crystal, symmetry, theory, net magnetic moment μ [μ_B/atom]
Ca(OH)₂, "Pca2₁, no. 29", r²SCAN+D3, 0.0
Fr2HfCl6, P-31m, HSEsol, 0.0
CaFeTc2O6, P42/nmc, r²SCAN+U, 0.0
(Se₂S₆)(I₂), "C2/c, no. 15", r²SCAN+D3, 0.0
K2BeO2, P21/c, r²SCAN, 0.0
ordered CsHg₀.₅Zn₀.₅F₃, "Fm-3m, no. 225", HSEsol, 0.0
Cs₂CoCrS₄ (cesium cobalt chromium sulfide), "Fddd, no. 70", r²SCAN+rVV10, 0.0
intermetallic La₃Al, "I4/mmm, no. 139", PBE, 0.0
ε-FeO(OH), Pmn21, r²SCAN+U+rVV10, 0.0
KHgAs (potassium mercury arsenide), "P4/nmm, no. 129", r²SCAN, 0.0
Li₂MgF₄ (lithium magnesium fluoride), "P4₁22, no. 91", r²SCAN0, 0.0
KScO₂ (potassium scandium oxide), "Pna2₁, no. 33", r²SCAN, 0.0
RaCd₂I₄F₂, "R-3m, no. 166", r²SCAN+rVV10, 0.0
RbMnF₆ (rubidium manganese fluoride), "Fm-3m, no. 225", r²SCAN+U, 0.2
TlMgAlF₆ (thallium magnesium aluminum fluoride), "F-43m, no. 216", r²SCAN, 0.0
Ba₃BiAs (barium bismuth arsenide), "R-3, no. 148", r²SCAN, 0.0